Compound, Symmetry, Case, Theory, Theoretical Eg [eV]
Cd4STe3, "P-43m, no. 215", -, TASK, 1.83
CaGe2S3, I4/mmm, on the lattice of CaSn2S3, LDA, 0.75
BeHg3S4, "P-43m, no. 215", under biaxial strain of -1.2% in the (001) plane, HSE06, 1.35
CFN, "Imm2, no. 44", external pressure of 3 GPa, HSE06+D3, 7.41